First-principles data

antipolar orthorhombic (Pbca) HfO2 (clamped to the polar phase's (111) plane at -2% biaxial strain, in its own lowest orientation) was studied in HSE06 on r2SCAN+rVV10 geometries (remark: not checked against measurements), where its ΔE vs. polar Pca21 film equals -21.4 meV per formula unit.